## Sr$_{3}$In$_{4}$O$_{9}$ (strontium indium oxide) [#155]
PBEsol+D3 results
remark: doubtful
hole mass (harmonic mean over directions): 1.984 m_e

## NaMgTeI [#156]
HSE06 hybrid DFT results
remark: doubtful
hole mass (harmonic mean over directions): 0.475 m_e

## InHgBi2As2 [Pm], on the lattice of CdHgBi2As2
GGA-PBEsol results
density of states within about 0.2 eV of the Fermi level: 0.440 states/eV per atom

## intermetallic SrCa$_{2}$LaNi [#123], -2.25% biaxial strain in the (100) plane
GGA-PBEsol results
remark: without LO-TO splitting
highest zone-center phonon: 217 cm⁻¹

## intermetallic KMg$_{4}$Bi$_{3}$ [#123]
HSE06 hybrid DFT results
calculated band gap: 0.79 eV

## intermetallic MoZn$_{2}$Al [#123]
r2SCAN+SOC results
density of states within about 0.2 eV of the Fermi level: 0.558 states/eV per atom
mean Fermi velocity: 3.732 10⁵ m/s

## intermetallic TiAg$_{2}$ [#191]
PET-OMAD-S (machine-learned potential) results
volume: 16.5 Å³ per atom

## intermetallic YPt$_{2}$Pd [#65]
HSEsol results
volume: 16.6 Å³ per atom

## Sc$_{4}$TiO$_{8}$ (scandium titanium oxide) [#12], +1.5% biaxial strain in the (010) plane
HSE06 hybrid DFT results
calculated band gap: 4.48 eV

## intermetallic AgAl$_{7}$ [#225]
EAM (force field) results
longitudinal speed of sound in a polycrystal: 5.782 km/s
transverse speed of sound in a polycrystal: 2.684 km/s
elastic Debye temperature: 352.4 K

## Zr$_{2}$As (zirconium arsenide) [#139], at 16 GPa
r2SCAN meta-GGA results
remark: without LO-TO splitting
highest zone-center phonon: 298 cm⁻¹

## SiAsH [#160], on the lattice of SiPH
r2SCAN+D3(BJ) results
calculated smallest direct gap: 3.238 eV

## Pb$_{4}$Se$_{3}$S$_{5}$ [#8]
GGA-PBEsol results
formation energy: 0.00 eV per atom

## L12 VNi$_{3}$ [#221]
MS1 results
density of states within about 0.2 eV of the Fermi level: 0.881 states/eV per atom
mean Fermi velocity: 2.034 10⁵ m/s
spin polarisation near the Fermi level: 89.33 %
largest spin moment on one atom: 1.101 μB

## rock-salt AlN, +1% biaxial strain in the (001) plane
HSE06 hybrid DFT results
calculated band gap: 5.78 eV
experimental value: unstrained AlN (2H, P63mc): band gap 6.2 eV (300 K)

## PbO (lead oxide) [#62], at 1 GPa
rVV10 results
remark: without LO-TO splitting
highest zone-center phonon: 471 cm⁻¹